DFT results

According to r2SCAN, GaAl7N8 (space group Cmmm) (-1% biaxial strain in the (001) plane) has a lowest q = 0 optical phonon frequency ν_opt (minus sign if imaginary) of 198.8 cm⁻¹, a Tr(κL)/3 at 300 K of 40.80 W/mK and an isotropic average of the lattice thermal conductivity tensor at 300 K in the absence of isotopic disorder of 41.04 W/mK.

At the HSE06 level, Hf2ZnN (space group R-3m) (-2.4% biaxial strain in the (0001) plane) shows a lowest q = 0 optical phonon frequency ν_opt (minus sign if imaginary) of 117.4 cm⁻¹.

At the HSE06 level, La3FeBi (space group R3m) (+2% biaxial strain in the (0001) plane) shows a lowest q = 0 optical phonon frequency ν_opt (minus sign if imaginary) of -93.49 cm⁻¹.

According to HSE06, NbC (space group Cmcm) has a lowest q = 0 optical phonon frequency ν_opt (minus sign if imaginary) of 203.0 cm⁻¹.

According to PET-OMat-S (machine-learned potential), RhPd (space group I41/amd) has a lowest q = 0 optical phonon frequency ν_opt (minus sign if imaginary) of 147.6 cm⁻¹.

At the optB88-vdW level, 4H-Ag shows a lowest q = 0 optical phonon frequency ν_opt (minus sign if imaginary) of 41.14 cm⁻¹.

At the r2SCAN level, Ga1 Hf4 Si1 (space group I422, #97) shows a lowest q = 0 optical phonon frequency ν_opt (minus sign if imaginary) of 92.20 cm⁻¹.

According to PET-OMAD-S (machine-learned potential), C1 N1 Ta1 Ti3 (space group Imm2, #44) has a lowest q = 0 optical phonon frequency ν_opt (minus sign if imaginary) of 181.2 cm⁻¹.

According to r2SCAN, Pd1 V1 (space group P4/mmm, #123) has a lowest q = 0 optical phonon frequency ν_opt (minus sign if imaginary) of 165.6 cm⁻¹.

According to BEEF-vdW, 1T-VSe2 (applied [1-100]–[11-20] shear of +4.5%) has a lowest q = 0 optical phonon frequency ν_opt (minus sign if imaginary) of 133.4 cm⁻¹.

According to PET-OMat-S (machine-learned potential), LiNbO3-type LiTaO3 has a lowest q = 0 optical phonon frequency ν_opt (minus sign if imaginary) of 136.4 cm⁻¹, a Tr(κL)/3 at 300 K of 5.758 W/mK, an in-plane (⊥ c) lattice thermal conductivity at 300 K of 5.184 W/mK, a c-axis κ_lat at 300 K of 6.904 W/mK and an isotropic average of the lattice thermal conductivity tensor at 300 K in the absence of isotopic disorder of 5.769 W/mK. When LiTaO3 (R3c) is measured, the thermal conductivity is 4.2 W/(m K) (single crystal) and the thermal conductivity is 4.4 W/(m K) (298 K).

At the r2SCAN+rVV10 level, S2 Se1 Te1 W2 (space group Cm, #8) (-1% axial strain in the [001] direction) shows a lowest q = 0 optical phonon frequency ν_opt (minus sign if imaginary) of 20.05 cm⁻¹.

At the r2SCAN level, Bi1 V1 Zr1 (space group I4/mmm, #139) shows a lowest q = 0 optical phonon frequency ν_opt (minus sign if imaginary) of 77.64 cm⁻¹.

At the PBEsol level, NiAs-type CrTe (space group P63/mmc) shows a lowest q = 0 optical phonon frequency ν_opt (minus sign if imaginary) of 126.7 cm⁻¹.

At the PET-OMat-S (machine-learned potential) level, Ag2 Rh1 Ti1 (space group I4/mmm, #139) (P = 1.5 GPa) shows a lowest q = 0 optical phonon frequency ν_opt (minus sign if imaginary) of 96.85 cm⁻¹.

According to PET-OMat-S (machine-learned potential), Pd6 Sc4 Ti1 V1 (space group C2/m, #12) has a lowest q = 0 optical phonon frequency ν_opt (minus sign if imaginary) of -38.71 cm⁻¹.

According to PET-MAD-S 1.6 (machine-learned potential), S2 Ti1 (space group P4_2/mnm, #136) has a lowest q = 0 optical phonon frequency ν_opt (minus sign if imaginary) of 28.22 cm⁻¹.

According to r2SCAN, Au1 Rh1 Te2 (space group R-3m, #166) has a lowest q = 0 optical phonon frequency ν_opt (minus sign if imaginary) of 53.88 cm⁻¹.

At the PBEsol level, Hf1 Mo1 N1 (space group P4/nmm, #129) shows a lowest q = 0 optical phonon frequency ν_opt (minus sign if imaginary) of 122.1 cm⁻¹, an ab-plane electron-phonon resistivity at 300 K of 15.96 μΩ-cm, a ρph(300 K) along c of 17.95 μΩ-cm, an e-ph coupling constant of 0.433 and an electronic mean free path at T = 300 K of 7.978 nm.

According to r2SCAN, KTlHfF6 (space group P312) has a lowest q = 0 optical phonon frequency ν_opt (minus sign if imaginary) of -37.05 cm⁻¹, a ⟨ε∞⟩ of 2.179, a long-wavelength index of refraction (isotropic average) of 1.476 and a ne − no of -0.080.

According to HISS, C16 RhZr2 has a lowest q = 0 optical phonon frequency ν_opt (minus sign if imaginary) of 102.2 cm⁻¹.

At the HSE06 level, Cu1 Mn1 Pd2 (space group Fm-3m, #225) shows a lowest q = 0 optical phonon frequency ν_opt (minus sign if imaginary) of 146.0 cm⁻¹.

At the PBEsol level, TiPtPd2 (space group Cmcm) shows a lowest q = 0 optical phonon frequency ν_opt (minus sign if imaginary) of 74.62 cm⁻¹, an e-ph coupling constant of 0.211 and an electronic mean free path at T = 300 K of 30.08 nm.

According to LDA, WMoIrPt (space group Pmmm) has a lowest q = 0 optical phonon frequency ν_opt (minus sign if imaginary) of 94.66 cm⁻¹.

At the r2SCAN level, InGa5As3Sb3 (space group P3m1) (+2.4% biaxial strain in the (0001) plane, other dimensions held) shows a lowest q = 0 optical phonon frequency ν_opt (minus sign if imaginary) of 32.24 cm⁻¹.

According to HSE06, cubic CdSe (space group F-43m, #216) (+1.5% axial strain in the [110] direction) has a lowest q = 0 optical phonon frequency ν_opt (minus sign if imaginary) of 159.4 cm⁻¹.

At the PBEsol level, Al3 Ga3 P2 Sb4 (space group P3m1, #156) (+1.5% strain along the [11-20] axis, no transverse cell relaxation) shows a lowest q = 0 optical phonon frequency ν_opt (minus sign if imaginary) of 30.38 cm⁻¹.

According to PBEsol, La2Al2S (space group R-3m) has a lowest q = 0 optical phonon frequency ν_opt (minus sign if imaginary) of 105.8 cm⁻¹, an ab-plane electron-phonon resistivity at 300 K of 34.02 μΩ-cm, a ρph(300 K) along c of 36.94 μΩ-cm, an e-ph coupling constant of 0.242 and an electronic mean free path at T = 300 K of 10.85 nm.

According to HSE06, Ir1 Mo3 Zr2 (space group R-3m, #166) has a lowest q = 0 optical phonon frequency ν_opt (minus sign if imaginary) of 116.1 cm⁻¹.

According to N12, Rb2KTlBr4 (space group P2/m) has a lowest q = 0 optical phonon frequency ν_opt (minus sign if imaginary) of 30.83 cm⁻¹, a ⟨ε∞⟩ of 2.856 and a long-wavelength index of refraction (isotropic average) of 1.690.

According to Stillinger-Weber (force field), Cd3 Se3 Te1 Zn1 (space group Pm, #6) ((010) plane strained biaxially by -0.8%) has a lowest q = 0 optical phonon frequency ν_opt (minus sign if imaginary) of 69.65 cm⁻¹.

At the PET-OMat-S (machine-learned potential) level, Ge2 Si1 Sn1 Te8 (space group P-4, #81) (remark: doubtful: it relaxed to a cell whose proportions differ from the given one's by over 8%) shows a lowest q = 0 optical phonon frequency ν_opt (minus sign if imaginary) of 17.22 cm⁻¹.